Simulation summary

HSE06 on r²SCAN geometries run on melt-quenched amorphous InGaZnO4 (quench rate 270 K/ps), O atom (bonded to 2 In and 1 Zn at 1.91 to 2.10 Å), defect-free, melt-quenched sample 3 (remark: such values missed their lab check; a learned potential made the glass) finished: ¹⁷O C_Q = 5.57 MHz